DFT (r2SCAN) run on Ba2Sr2Pd [P4/mmm] finished: volume = 50.1 Å³/atom
DFT (r2SCAN) run on RuRh2 [C2/m] finished: volume = 13.7 Å³/atom
DFT (r2SCAN) run on Ca2NiP2 [C2/m] finished: volume = 19.6 Å³/atom
DFT (r2SCAN) run on Sr2IrPt3Sn4 [P-4m2] finished: volume = 22.8 Å³/atom